## TiAl3-type Pd₃V, In_{Pd} defect (site 2 of 2), 1 out of 24
HSE06 results
density of states within about 0.4 eV of the Fermi level: 0.374 states/eV per atom
spin polarisation near the Fermi level: 3.97 %
largest spin moment on one atom: 2.189 μB

## Li₄O₅U [I4/m], (110) face, film 9.5 angstroms in thickness
HSE06 results
calculated band gap: 4.18 eV

## PbCd4S3Se2 [C2/m], Zn substituting for Cd (next to 3 S and 3 Se), 1 in 12
HSE06 results
substitution energy: 0.13 eV

## CsPS₃ [Immm], neutral Va_{S} defect (4-fold site), 40-atom supercell, referenced to the pure elements
MACE-MPA-0 (machine-learned potential) results
defect formation energy: 0.84 eV

## PbSr₃Te₄ [P4/mmm], (110) face, film 9.8 angstroms in thickness
PBEsol results
electron affinity: 3.14 eV

## sodium bifluoride (NaHF₂) [Pnnm], Hg_{Na} defect, 1 out of 8
r2SCAN results
calculated widest gap near the Fermi level: 4.072 eV
calculated gap between filled and empty levels: 0.627 eV

## GeRu₅Sc₆ [Immm], (001) face, film 6.7 angstroms in thickness
PBEsol+DMFT results
largest lasting moment of a d shell in the paramagnet: 0.199 μB
largest instantaneous moment of a d shell: 1.478 μB
mass enhancement of the quasiparticles: 1.141

## Co₄Ir₃Pt [P4mm], (110) face, film 3.7 angstroms in thickness
PBEsol results
calculated band gap: 0.00 eV